Computed values

| crystal | symmetry | functional | result |
|---|---|---|---|
| monoclinic Cs2 La1 Se4 U1 | P2/m | r2SCAN+rVV10 shifted to the HSE06 gap | n (E ∥ b, λ = 589 nm) 1.98; refractive index at 589 nm in a direction 4° from the a axis 2.13; refractive index at 589 nm for light polarized nearly perpendicular to the ab plane 2.27 |
| orthorhombic Br1 Cl2 I1 Nb1 | Immm | r2SCAN+rVV10 shifted to the HSE06 gap | index of refraction for a-polarized light (589 nm) 2.89; n (E ∥ b, λ = 589 nm) 2.57; c-axis refractive index at 589 nm 2.53 |
| monoclinic O6 Se2 Tc1 | P2₁/c | r2SCAN shifted to the HSE06 gap | n (E ∥ b, λ = 589 nm) 1.97; refractive index at 589 nm for light polarized nearly perpendicular to the ab plane 1.98; refractive index at 589 nm in a direction 4° from the a axis 2.14 |
| Mn2Nb3VO12 | Pc | r2SCAN+U shifted to the HSE06 gap | index of refraction for 589 nm light polarized perpendicular to the bc-plane 2.52; n (E ∥ b, λ = 589 nm) 2.60; c-axis refractive index at 589 nm 2.73 |